Compound & Symmetry & System & Method & Remark & Result \\
\hline
InAlS2 & C2/m & - & r2SCAN & - & V/N 26.5 Å³ per atom \\
Pt3Cu6Zn9P2 & Amm2 & - & r2SCAN & - & bulk elastic modulus 126 GPa \\
Sr3Os2Tc2O12 & Pm & - & r2SCAN & - & V/N 12.5 Å³ per atom \\
rhombohedral iron trifluoride & R-3c & element: Fe & PBEsol+U+V & - & average Hubbard interaction ⟨U⟩ by the linear-response (LR) method 5.93 eV; average metal–ligand intersite Hubbard V from linear response 1.35 eV; d-state share of the valence band edge calculated with PBEsol+U+V 15 % \\
caesium arsenide & P63/mmc & - & r2SCAN+rVV10 & - & enthalpy of formation -0.45 eV/atom \\
chernovite-(Y) (yttrium orthoarsenate) & - & - & HSE06 & - & computed VBM–CBM gap 6.11 eV \\
nitrogen(IV) oxide & R3m & start: HSE06 & G₀W₀@HSE06 & - & lowest direct HSE06+G0W0 bandgap 4.33 eV; difference between the lowest direct and fundamental band gaps (E_dir − Eg) from G₀W₀ on top of HSE06 0.37 eV \\
V2NiB2 & Immm & - & r2SCAN & - & net magnetic moment μ 0.00 μB/atom \\
Na2PtTe2 & Cmc21 & - & r2SCAN & - & enthalpy of formation -0.82 eV/atom \\
CaLuRu2B4 & Pmc21 & - & r2SCAN & - & calculated density 7.90 g cm⁻³; cohesion energy 5.99 eV/atom; DOS(EF) 0.62 per eV per atom \\
RbLiFe2O4 & Pma2 & - & r2SCAN+U & - & maximum local magnetic moment 3.68 μB; magnetisation μ0M 0.00 T; energetic preference for ferromagnetism over the lowest-lying alternative ordering -305 meV per magnetic atom \\
CsYZn3Se5 & R3m & - & HSE06 & - & computed Eg (direct) 2.51 eV \\
Mn2SnS4 & Cmmm & - & r2SCAN+rVV10 & - & enthalpy of formation -0.85 eV/atom \\
cryolite-type trisodium hexafluoromanganate & - & - & r2SCAN+U & the magnetic order is undecided & maximum local magnetic moment 3.29 μB; magnetisation μ0M 0.38 T; energetic preference for ferromagnetism over the lowest-lying alternative ordering 0.0 meV per magnetic atom \\
KBeAlF6 & C2 & - & r2SCAN+rVV10 & - & calculated density 2.69 g cm⁻³; energy above the convex hull of competing phases 59 meV per atom; cohesion energy 5.12 eV/atom \\
K2Cu3O6 & C2/m & - & r2SCAN & - & enthalpy of formation -0.93 eV/atom \\